According to AM05, CaCP2 in R-3m has a hole conductivity effective mass (directional harmonic mean) of 0.225 m_e.
At the rev-vdW-DF2 level, CaAlSiH in P3m1 (with the lattice vectors of SrAlSiH) shows a hole conductivity effective mass (directional harmonic mean) of 0.442 m_e.
According to revPBE, B1 SrSe (under uniaxial strain of -1.6% in the [110] direction) has a hole conductivity effective mass (directional harmonic mean) of 0.452 m_e, an energy relative to the unstrained structure of 1.577 meV/atom and a uniaxial stress σ (positive in tension) of -0.944 GPa.
According to PBEsol, ScGaPAs in R3m has a hole conductivity effective mass (directional harmonic mean) of 0.280 m_e, a Hill shear modulus of 8.60 GPa, an E_Hill of 24.71 GPa, a C11 of 94.10 GPa and a C12 of 46.52 GPa.